bare Ru(0001), reaction Ta(NMe2)5 → C10H29N5Ta* + H* (by C-H scission; Ta(NMe2)5 = pentakis(dimethylamido)tantalum) at a full inhibitor layer of butanethiol (bound by BuSH → C4H9S* + ½ H2; 5.7 per nm²), less one molecule per cell,, 1.57 nm² cell, gas at 10 Pa by transition-state theory on r2SCAN+rVV10 (remark: not checked against measurements; from a constrained structure, not a true saddle; the final products' energy is unknown; with estimated vibrations) => log10(net TOF / s⁻¹) at 150 °C, without competing reactions -46.5, log10(net TOF / s⁻¹) at 250 °C, without competing reactions -38.8, log10(net TOF / s⁻¹) at 350 °C, without competing reactions -33.6
a 4-atom Ni cluster on α-cristobalite SiO2(101) with 4.9 F per nm², lowest form found, unreacted with the surface by rev-vdW-DF2 (remark: the same calculation in r2SCAN+rVV10 missed its lab check; an atom lies within the surface; includes the cost of raising sunken adatoms to the surface; rests on an intact structure that is metastable against reacting with the surface) => detachment energy of one atom to an isolated adatom 2.29 eV
Co→Ni substitution (Co in place of Ni) at the Σ3 (112)[1-10] symmetric tilt GB in CsCl-structure NiAl, substituted for Ni where the boundary is most open, one solute atom per 0.80 nm² of grain boundary by r2SCAN meta-GGA (remark: not checked against measurements) => segregation energy relative to a substitutional site in bulk NiAl (negative = favorable segregation) 0.13 eV
Ru at the coincidence interface of Mo(110) with β-Si3N4(0001), one solute atom per 1.05 nm², matched at 15:2 surface cells, rotated by 19.5°, Si3N4 strained by 3.6% and 1.5% by RPBE (remark: the same calculation in r2SCAN missed its lab check; an idealized interface, with no sites tried inside the Si3N4; the fracture surfaces are metastable; includes a transfer of charge that parted faces wouldn't have) => Rice-Wang strengthening energy per solute atom (positive = strengthening, negative = embrittling), solute remaining on the Si3N4 surface 1.30 eV
the reaction SiI3N(CH3)2* → SiI2N(CH3)2* + I* on Si-terminated tetragonal MoSi2(112) by RPBE//rev-vdW-DF2 => transition-state level on the energy profile, with the gas-phase reactant as zero 0.77 eV
PCl3 adsorbed on the bare (111) facet of Ir, coverage 0.98 per nm², reacted: split into PCl (on Ir) and 2 × Cl (on Ir), 2 P-Cl bonds opened by vdW-DF2 (remark: the same calculation in r2SCAN+rVV10 missed its lab check; other products may be lower) => reactive adsorption energy from the gas (negative if exothermic) -2.51 eV
zinc-blende InP (#216), Mn_In center, charge state -1, 5 unpaired electrons, free-carrier scattering neglected, defect concentration 1 × 10²⁰ cm⁻³ by r2SCAN + T-matrix and Boltzmann transport (remark: this method missed its lab check on dopants that give free carriers; the defect's scattering is probably a little low; leaves out scattering by the defect's spin or reorientation; the change in the bonds probably reaches beyond the atoms calculated) => lattice thermal conductivity reduction at 300 K 43 %, added lattice thermal resistivity Δ(1/κ_L) at 300 K 12 m K/kW
H2S on freestanding 1L-WS2, adsorbed without dissociation, 0.72/nm² by r2SCAN+rVV10 => adsorption-induced deformation energy of the surface 0.00 eV, adsorbate strain energy (distortion/interaction analysis) 0.00 eV, adsorbate-surface interaction energy relative to the deformed fragments -0.16 eV, ΔE_c,nl on adsorption (nonlocal dispersion term) -0.11 eV, ΔZPE_ads 0.03 eV, ω_max of the adsorbate (harmonic) 2696 1/cm
gas-phase dissociative ionization e⁻ + SnF4(OMe2) → SnF4⁺ + Me2O + 2 e⁻ by PBE0-D3(BJ)//ωB97X-D3(BJ) (remark: not checked against measurements) => thermochemical threshold at 0 K 14.67 eV
reaction NH3* + O* → NH2* + OH* on the Rh(111) surface by r2SCAN+rVV10//rev-vdW-DF2 (remark: the same calculation in rev-vdW-DF2 missed its lab check; a lower minimum lies just before the saddle; the slab's lower magnetic state isn't used) => energy barrier measured from the isolated adsorbed reactants 1.04 eV
an O vacancy holding one H in amorphous Ga-Zn oxide (Ga:Zn = 1:5), charge -1, with H bonded to Zn at 1.69 Å, Zn at 1.88 Å, and 2.58 Å from the nearest O by r2SCAN meta-GGA (remark: a learned potential made the glass; this method's wavenumbers just missed their lab check) => highest hydrogen mode frequency, harmonic 1324 1/cm, Q_B(H) -0.46 e
substitutional Zn (Ru site, 0.2 Å deep) in Ru/Si-terminated RuSi(110) (CsCl prototype) by rev-vdW-DF2 => Zn z-coordinate relative to the top atoms of the clean slab (positive towards vacuum) 0.28 angstrom, deviation of the zinc atom from the regular lattice position 0.45 angstrom, Zn–Si nearest-neighbour distance 2.65 angstrom, Zn–Ru nearest-neighbour distance 2.86 angstrom, partial charge on Zn from Bader analysis 0.29 e, maximum host-atom displacement 0.17 angstrom